Simulation summary

According to r2SCAN meta-GGA, HfNbH3 (space group R3m) has a net moment of 0.00 μB per atom.
According to r2SCAN meta-GGA, Li3Tl2Pb (space group P-3m1) has a net moment of 0.00 μB per atom.
At the r2SCAN meta-GGA level, MgRh3 (space group Imm2) shows a net moment of 0.00 μB per atom.
According to r2SCAN meta-GGA, NaTaN2 (space group P2/c) has a net moment of 0.00 μB per atom.